Simulation summary

Task: estimate the at 0 K, r2SCAN result for Rb2Pb2O3 in #199.
Answer: largest clamped Pockels coefficient r 0.84 pm/V, clamped n³r in the best direction 7.7 pm/V and largest clamped n³r over the permittivity along the field 0.87 pm/V

Q: What does at 0 K, r2SCAN+rVV10 give for CsAlSbI7 in #156?
A: The largest clamped Pockels coefficient r is 13.20 pm/V, the largest clamped n³r is 112.6 pm/V and the clamped n³r over the permittivity along the field in the best direction is 16.04 pm/V.